Calculated properties

When BaSb₃ in C2/m, monoclinic is calculated with r²SCAN+rVV10, the plasma frequency ωp is 1.63 eV, the rms band velocity at the Fermi level is 5.49 ×10⁵ m/s, the ρλ is 107 ×10⁻¹⁶ Ω m², the smallest principal plasma frequency is 0.91 eV, the maximum plasma frequency is 2.22 eV and the figure of merit ρλ along the optimal transport axis is 61.6 ×10⁻¹⁶ Ω m². When PaCu₄Si₃ in P4/mmm, tetragonal is calculated with DFT-r2SCAN, the plasma frequency ωp is 3.84 eV, the rms band velocity at the Fermi level is 4.17 ×10⁵ m/s, the ρλ is 15.2 ×10⁻¹⁶ Ω m², the smallest principal plasma frequency is 2.99 eV, the maximum plasma frequency is 4.19 eV and the figure of merit ρλ along the optimal transport axis is 13.1 ×10⁻¹⁶ Ω m². When ZrCrB₄ in Pbam, orthorhombic is calculated with DFT-r2SCAN, the plasma frequency ωp is 2.11 eV, the rms band velocity at the Fermi level is 2.35 ×10⁵ m/s, the ρλ is 29.6 ×10⁻¹⁶ Ω m², the smallest principal plasma frequency is 1.88 eV, the maximum plasma frequency is 2.25 eV and the figure of merit ρλ along the optimal transport axis is 25.4 ×10⁻¹⁶ Ω m². When Np₂O₂Br₅ in C2/m, monoclinic is calculated with r²SCAN+U, the plasma frequency ωp is 1.21 eV, the rms band velocity at the Fermi level is 3.00 ×10⁵ m/s, the ρλ is 103 ×10⁻¹⁶ Ω m², the smallest principal plasma frequency is 0.36 eV, the maximum plasma frequency is 1.80 eV and the figure of merit ρλ along the optimal transport axis is 49.3 ×10⁻¹⁶ Ω m². When La₆RhIr in P-31c, trigonal is calculated with DFT-r2SCAN, the plasma frequency ωp is 2.14 eV, the rms band velocity at the Fermi level is 2.28 ×10⁵ m/s, the ρλ is 26.4 ×10⁻¹⁶ Ω m², the smallest principal plasma frequency is 1.78 eV, the maximum plasma frequency is 2.73 eV and the figure of merit ρλ along the optimal transport axis is 17.3 ×10⁻¹⁶ Ω m². When Zr₈C₃N₃S₂ in P-3m1, trigonal is calculated with DFT-r2SCAN, the plasma frequency ωp is 3.02 eV, the rms band velocity at the Fermi level is 4.36 ×10⁵ m/s, the ρλ is 26.5 ×10⁻¹⁶ Ω m², the smallest principal plasma frequency is 2.41 eV, the maximum plasma frequency is 3.28 eV and the figure of merit ρλ along the optimal transport axis is 22.4 ×10⁻¹⁶ Ω m². When Ag2SeS in Cm is calculated with DFT-r2SCAN, the plasma frequency ωp is 3.32 eV, the rms band velocity at the Fermi level is 5.38 ×10⁵ m/s, the ρλ is 25.2 ×10⁻¹⁶ Ω m², the smallest principal plasma frequency is 2.14 eV, the maximum plasma frequency is 3.94 eV and the figure of merit ρλ along the optimal transport axis is 18.6 ×10⁻¹⁶ Ω m². We ran DFT-r2SCAN on BaAu2AlGe in P4/nmm and found that its plasma frequency ωp is 4.52 eV, its rms band velocity at the Fermi level is 6.37 ×10⁵ m/s, its ρλ is 16.3 ×10⁻¹⁶ Ω m², its smallest principal plasma frequency is 4.16 eV, its maximum plasma frequency is 4.69 eV and its figure of merit ρλ along the optimal transport axis is 14.3 ×10⁻¹⁶ Ω m².